First-principles data

- Sn2Pd8Mn (Immm, orthorhombic): r²SCAN states at Fermi level with spin-orbit coupling 0.34 per eV per atom
- Sc6Hf2Zr (P-6m2): r²SCAN states at Fermi level with spin-orbit coupling 0.96 per eV per atom, cohesive energy with spin-orbit coupling 4.60 eV/atom
- GaAu2Cu5 (I4/mmm, tetragonal): r²SCAN states at Fermi level with spin-orbit coupling 0.29 per eV per atom
- NpAuBa2S5 (Cmc21, orthorhombic): r²SCAN+rVV10 states at Fermi level with spin-orbit coupling 0.41 per eV per atom
- Ir7Hf (Fm-3m, cubic): r²SCAN states at Fermi level with spin-orbit coupling 0.63 per eV per atom, cohesive energy with spin-orbit coupling 6.75 eV/atom
- Sc5Pt2Au (Pbam): r²SCAN states at Fermi level with spin-orbit coupling 0.89 per eV per atom
- Ga2InAu4 (R-3m, rhombohedral): r²SCAN states at Fermi level with spin-orbit coupling 0.34 per eV per atom
- Al2WTi5 (I4/mmm, tetragonal): r²SCAN states at Fermi level with spin-orbit coupling 0.47 per eV per atom, cohesive energy with spin-orbit coupling 5.01 eV/atom
- Zn3Au4MgLa2 (P-4m2, tetragonal): r²SCAN states at Fermi level with spin-orbit coupling 0.66 per eV per atom
- Al5Au3Sr2 (Ibam, orthorhombic): r²SCAN states at Fermi level with spin-orbit coupling 0.40 per eV per atom
- Re3U2Si5 (P4/mnc, tetragonal): r²SCAN states at Fermi level with spin-orbit coupling 0.65 per eV per atom
- La5AcN6 (C2/m): r²SCAN states at Fermi level with spin-orbit coupling 0.012 per eV per atom
- InPt2Mg3 (Fd-3m, cubic): r²SCAN states at Fermi level with spin-orbit coupling 0.37 per eV per atom
- Au2MnBr6 (C2/c, monoclinic): r²SCAN+U+rVV10 states at Fermi level with spin-orbit coupling 0.50 per eV per atom
- AlRh3Pu2 (R-3m, rhombohedral): r²SCAN states at Fermi level with spin-orbit coupling 0.65 per eV per atom
- SrMgAuSi2 (I-4m2): r²SCAN states at Fermi level with spin-orbit coupling 0.23 per eV per atom
- AlWZr (Imma, orthorhombic): r²SCAN states at Fermi level with spin-orbit coupling 0.79 per eV per atom, cohesive energy with spin-orbit coupling 5.88 eV/atom
- MnPtZn4 (P21/m): r²SCAN states at Fermi level with spin-orbit coupling 0.28 per eV per atom, cohesive energy with spin-orbit coupling 2.68 eV/atom
- HfYN2 (R-3m, rhombohedral): r²SCAN states at Fermi level with spin-orbit coupling 0.21 per eV per atom, cohesive energy with spin-orbit coupling 6.90 eV/atom
- Sn2Ba4O (P21/m, monoclinic): r²SCAN states at Fermi level with spin-orbit coupling 0.13 per eV per atom
- Al4Pt4Th3 (Immm, orthorhombic): r²SCAN states at Fermi level with spin-orbit coupling 0.52 per eV per atom
- Ag2Pt7Ba3 (R-3m, rhombohedral): r²SCAN states at Fermi level with spin-orbit coupling 0.43 per eV per atom
- SnY4Sb2 (I-42d, tetragonal): r²SCAN+rVV10 states at Fermi level with spin-orbit coupling 0.48 per eV per atom
- Ga3IrLa2 (Fmmm, orthorhombic): r²SCAN states at Fermi level with spin-orbit coupling 0.64 per eV per atom